Al1 B1 O5 Ti1 (space group P2_1/c, No. 14)
functional: r2SCAN+U, Reuss's bound at 300 K
KR (300 K, r2SCAN+U): 187.1 GPa

Al1 B2 O6 Ti1 (space group R-3, No. 148)
functional: r2SCAN+U, Reuss's bound at 300 K
KR (300 K, r2SCAN+U): 193.6 GPa

Ca2 Cr1 Nb1 O6 (space group P2_1/c, No. 14)
functional: r2SCAN+U, Reuss's bound at 300 K
KR (300 K, r2SCAN+U): 175.2 GPa

FeSbO4 (iron antimonate) (space group Cmmm, No. 65)
functional: r2SCAN+U, Reuss's bound at 300 K
KR (300 K, r2SCAN+U): 187.1 GPa

Li5Cr2V5O12 (space group P1)
functional: r2SCAN+U, Reuss's bound at 300 K
KR (300 K, r2SCAN+U): 143.5 GPa

Ba1 Cu2 O4 (space group C2/m, No. 12)
functional: r2SCAN+U, Reuss's bound at 300 K
KR (300 K, r2SCAN+U): 51.2 GPa

O4 Pt1 Ti1 (space group Cmmm, No. 65)
functional: r2SCAN+U, Reuss's bound at 300 K
KR (300 K, r2SCAN+U): 242.7 GPa

Be1 Fe1 O8 Si2 Zn2 (space group R3, No. 146)
functional: r2SCAN+U, Reuss's bound at 300 K
KR (300 K, r2SCAN+U): 132.2 GPa

TiTa2O6 (space group P42/mnm)
functional: r2SCAN+U, Reuss's bound at 300 K
KR (300 K, r2SCAN+U): 196.4 GPa

GaTiSbO6 (space group P42nm)
functional: r2SCAN+U, Reuss's bound at 300 K
KR (300 K, r2SCAN+U): 209.0 GPa

Mo1 O4 Pb2 (space group P-42_1c, No. 114)
functional: r2SCAN+U, Reuss's bound at 300 K
KR (300 K, r2SCAN+U): 40.9 GPa

Be3 Fe2 O18 Si6 (space group P6/mcc, No. 192)
functional: r2SCAN+U, Reuss's bound at 300 K
KR (300 K, r2SCAN+U): 173.0 GPa

low-temperature 2H-barium manganite
functional: r2SCAN+U, Reuss's bound at 300 K
KR (300 K, r2SCAN+U): 73.2 GPa

Cr2 Nb1 O14 Sb1 Y4 (space group P222_1, No. 17)
functional: r2SCAN+U, Reuss's bound at 300 K
KR (300 K, r2SCAN+U): 177.3 GPa

Pt2TiO6 (space group Pbcn)
functional: r2SCAN+U, Reuss's bound at 300 K
KR (300 K, r2SCAN+U): 227.7 GPa

MgMnO2 (space group R-3m)
functional: r2SCAN+U, Reuss's bound at 300 K
KR (300 K, r2SCAN+U): 153.7 GPa

Mo2Si2O7 (space group C2/m)
functional: r2SCAN+U, Reuss's bound at 300 K
KR (300 K, r2SCAN+U): 172.4 GPa

Ca1 Mn4 O5 (space group R-3m, No. 166)
functional: r2SCAN+U, Reuss's bound at 300 K
KR (300 K, r2SCAN+U): 142.2 GPa

MgRh2TiO6 (space group R3)
functional: r2SCAN+U, Reuss's bound at 300 K
KR (300 K, r2SCAN+U): 210.4 GPa

Mn2 O3 Sr1 (space group P-3m1, No. 164)
functional: r2SCAN+U, Reuss's bound at 300 K
KR (300 K, r2SCAN+U): 123.5 GPa

Mo2 O7 Tm2 (space group P1, No. 1)
functional: r2SCAN+U, Reuss's bound at 300 K
KR (300 K, r2SCAN+U): 152.3 GPa

O9 Ti3 V2 (space group C2/c, No. 15)
functional: r2SCAN+U, Reuss's bound at 300 K
KR (300 K, r2SCAN+U): 211.0 GPa

B6 Fe1 O13 Zn3 (space group Cm, No. 8)
functional: r2SCAN+U, Reuss's bound at 300 K
KR (300 K, r2SCAN+U): 191.4 GPa